DFT results

- tetragonal InBiV$_2$O$_8$ (space group I$\bar{4}$m2): DFT-r2SCAN (remark: doubtful: the cell and its end members may not have kept one structure) energy of mixing from BiVO4 and InVO4 in the I41/amd structure 28.61 meV/atom
- K5AuI4 (space group I4/mmm): DFT-r2SCAN mean electron mass 0.66 electron masses
- hexagonal titanium monosilicide (space group P6$_3$/mmc): vdW-DF-C09 (remark: without LO-TO splitting) top optical phonon 441 cm⁻¹
- tetragonal LiSr$_2$AuO$_4$ (space group P4/mmm): SevenNet-0 (machine-learned potential) energy of formation -1.9 eV per atom